Simulation summary

Calculations on Pt3RuZr2Si4 in P-4m2, no. 115 with r2SCAN yield a formation enthalpy of -0.99 eV/atom.
With PET-OMat-S (machine-learned potential), we obtain for Ru7Ir3 in P-6m2 a formation enthalpy of -0.03 eV/atom.
Calculations on Ti2Hf3S5Se5 in Cm, no. 8 with r2SCAN+D3(BJ) yield a formation enthalpy of -1.59 eV/atom.
With r2SCAN, we obtain for CaAs in Fm-3m a formation enthalpy of -0.92 eV/atom.
With LDA, we obtain for B6NP4As in P3m1, no. 156 (remark: doubtful: it includes the strain energy of another functional's geometry) a formation enthalpy of -0.32 eV/atom.
With PET-OMAD-S (machine-learned potential), we obtain for Pb3Sn3C4Ge2 in Pmm2, no. 25 a formation enthalpy of 0.94 eV/atom.
Calculations on Ru3Se4 in R-3m with TM (remark: doubtful: it includes the strain energy of another functional's geometry) yield a formation enthalpy of 0.01 eV/atom.
With PET-OMat-S (machine-learned potential), we obtain for InAlPt in P4/nmm, no. 129 a formation enthalpy of -0.68 eV/atom.
Calculations on V3Al in P63/mmc with PBEsol yield a formation enthalpy of -0.05 eV/atom.
Calculations on Ni4Zr3 in I4/mmm, no. 139 with r2SCAN yield a formation enthalpy of -0.27 eV/atom.
With MS0, we obtain for NbZrF6 in Fm-3m, no. 225 (remark: doubtful: a missing or small moment may come from starting with too little spin, or none) a formation enthalpy of -2.97 eV/atom.
Calculations on Al4NbGa3 in I4/mmm with MS1 (remark: doubtful: it includes the strain energy of another functional's geometry) yield a formation enthalpy of -0.05 eV/atom.
With r2SCAN, we obtain for Ba2Ni4Zn3Ga in P-4m2 a formation enthalpy of -0.11 eV/atom.
Calculations on ZnPtRhHf in I-4m2, no. 119 with HSE06 (remark: doubtful: it includes the strain energy of another functional's geometry) yield a formation enthalpy of -1.07 eV/atom.
Calculations on Al3Co2Cu in I4/mmm, no. 139 with revTPSS (remark: doubtful: it includes the strain energy of another functional's geometry) yield a formation enthalpy of -0.45 eV/atom.
Calculations on MgYCu4 in F-43m with LDA yield a formation enthalpy of -0.25 eV/atom.